{"compound": "Al₂NP", "space_group": "#160", "method": "DFT-HSE06", "lowest ω_opt(Γ) (< 0 if imaginary) [cm^-1]": 84.24}
{"compound": "4H-germanium", "space_group": "#194", "method": "DFT (LDA)", "lowest ω_opt(Γ) (< 0 if imaginary) [cm^-1]": 47.13}
{"compound": "NiPtIrTi", "space_group": "#47", "method": "PET-OMat-S (machine-learned potential)", "lowest ω_opt(Γ) (< 0 if imaginary) [cm^-1]": 111.8}
{"compound": "LaAcRb₂Se₄", "space_group": "#10", "system": "in the K₂AcLaSe₄ lattice", "method": "DFT-r2SCAN", "lowest ω_opt(Γ) (< 0 if imaginary) [cm^-1]": 47.85, "direction-averaged optical dielectric constant": 4.711, "long-wavelength index of refraction (isotropic average)": 2.171}
{"compound": "Sn₂Ge₇Si₃", "space_group": "#156", "system": "under +4.5% shear between [11̄00] and [112̄0]", "method": "GFN1-xTB (tight binding)", "lowest ω_opt(Γ) (< 0 if imaginary) [cm^-1]": 22.46}
{"compound": "Ca₃SeC₃", "space_group": "#65", "method": "DFT-r2SCAN", "lowest ω_opt(Γ) (< 0 if imaginary) [cm^-1]": 60.32}
{"compound": "Ni₅Co", "space_group": "#123", "system": "+1.6% [110] uniaxial strain", "method": "DFT-r2SCAN", "lowest ω_opt(Γ) (< 0 if imaginary) [cm^-1]": 110.2}
{"compound": "AlAg₈", "space_group": "#139", "system": "biaxially strained by +3% in the (110) plane, cell otherwise fixed", "method": "EAM (force field)", "lowest ω_opt(Γ) (< 0 if imaginary) [cm^-1]": 67.86}
{"compound": "La4O4TeS", "space_group": "Cmmm", "system": "-0.8% biaxial strain in the (100) plane", "method": "DFT-r2SCAN", "lowest ω_opt(Γ) (< 0 if imaginary) [cm^-1]": 50.37, "direction-averaged optical dielectric constant": 5.673, "long-wavelength index of refraction (isotropic average)": 2.382}
{"compound": "rutile plumbic oxide", "system": "(100) in-plane biaxial strain of +1.2%", "method": "DFT-r2SCAN", "lowest ω_opt(Γ) (< 0 if imaginary) [cm^-1]": 59.78}
{"compound": "Cd₂Si", "space_group": "#225", "method": "DFT-PBEsol", "lowest ω_opt(Γ) (< 0 if imaginary) [cm^-1]": 103.0}
{"compound": "NiSrF₆", "space_group": "#166", "system": "at 4 GPa", "method": "DFT-PBEsol", "lowest ω_opt(Γ) (< 0 if imaginary) [cm^-1]": -69.00}
{"compound": "Ti₂CSi MAX phase", "system": "biaxially strained by +1.5% in the (0001) plane, cell otherwise fixed", "method": "DFT-PBEsol", "lowest ω_opt(Γ) (< 0 if imaginary) [cm^-1]": 117.3}
{"compound": "SnLa₄Se₃", "space_group": "#139", "method": "DFT-r2SCAN", "lowest ω_opt(Γ) (< 0 if imaginary) [cm^-1]": 68.06}
{"compound": "Mo3TiV2C6", "space_group": "P3m1", "method": "PET-OMAD-S (machine-learned potential)", "lowest ω_opt(Γ) (< 0 if imaginary) [cm^-1]": 49.06}
{"compound": "Ag₅Ba", "space_group": "#216", "method": "BLYP", "lowest ω_opt(Γ) (< 0 if imaginary) [cm^-1]": 42.92}
{"compound": "HfScP₂", "space_group": "#141", "method": "PET-OMAD-S (machine-learned potential)", "lowest ω_opt(Γ) (< 0 if imaginary) [cm^-1]": 87.57}
{"compound": "L12 TiCo3", "space_group": "Pm-3m", "system": "+1.5% biaxial strain in the (001) plane, other dimensions held", "method": "DFT-r2SCAN", "remark": "doubtful", "lowest ω_opt(Γ) (< 0 if imaginary) [cm^-1]": 170.4}
{"compound": "Zn₃MgSe₂Te₂", "space_group": "#38", "method": "DFT-PBEsol", "lowest ω_opt(Γ) (< 0 if imaginary) [cm^-1]": 40.68}
{"compound": "AgYAl", "space_group": "P63/mmc", "method": "DFT-PBEsol", "lowest ω_opt(Γ) (< 0 if imaginary) [cm^-1]": 61.46}
{"compound": "dimercury diiodide", "space_group": "#139", "method": "rev-vdW-DF2", "lowest ω_opt(Γ) (< 0 if imaginary) [cm^-1]": 26.37}
{"compound": "CdI2-type silicon(IV) sulfide", "system": "(0001) in-plane biaxial strain of -1.5%", "method": "DFT (LDA)", "lowest ω_opt(Γ) (< 0 if imaginary) [cm^-1]": 238.2}
{"compound": "Cu₅Sr", "space_group": "#216", "method": "PET-OMAD-S (machine-learned potential)", "lowest ω_opt(Γ) (< 0 if imaginary) [cm^-1]": 70.53}
{"compound": "3R-moly disulfide", "system": "+3% [112̄0] uniaxial strain", "method": "GFN1-xTB (tight binding)", "remark": "doubtful: it relaxed to a cell whose proportions differ from the given one's by over 8%", "lowest ω_opt(Γ) (< 0 if imaginary) [cm^-1]": 230.0}
{"compound": "InAl4As2Sb3", "space_group": "Cm", "system": "+2% uniaxial strain along [010]", "method": "DFT-HSE06", "lowest ω_opt(Γ) (< 0 if imaginary) [cm^-1]": 47.94}
{"compound": "ZnHg₂SeTe₂", "space_group": "#44", "method": "Stillinger-Weber (force field)", "lowest ω_opt(Γ) (< 0 if imaginary) [cm^-1]": 47.40}
{"compound": "MoTaTi₂C₄", "space_group": "#10", "method": "PET-OMat-S (machine-learned potential)", "lowest ω_opt(Γ) (< 0 if imaginary) [cm^-1]": 113.2}
{"compound": "Al₃RhRu₂", "space_group": "#123", "method": "PET-OMat-S (machine-learned potential)", "lowest ω_opt(Γ) (< 0 if imaginary) [cm^-1]": 116.4}
{"compound": "Al₉Nb₂Ti", "space_group": "#69", "system": "at 10 GPa", "method": "DFT-r2SCAN", "lowest ω_opt(Γ) (< 0 if imaginary) [cm^-1]": 140.2}
{"compound": "Zn₃Cd₄S₆Se", "space_group": "#160", "system": "(0001) in-plane biaxial strain of +1%", "method": "DFT-HSE06", "lowest ω_opt(Γ) (< 0 if imaginary) [cm^-1]": 26.00}
{"compound": "Ba₂SeH₂", "space_group": "#164", "system": "at 8 GPa", "method": "BLYP", "lowest ω_opt(Γ) (< 0 if imaginary) [cm^-1]": 80.78, "direction-averaged optical dielectric constant": 4.615, "long-wavelength index of refraction (isotropic average)": 2.148, "optical birefringence (extraordinary minus ordinary)": -0.008}
{"compound": "Co₂ZrSb₂", "space_group": "#139", "method": "DFT-r2SCAN", "lowest ω_opt(Γ) (< 0 if imaginary) [cm^-1]": 73.99}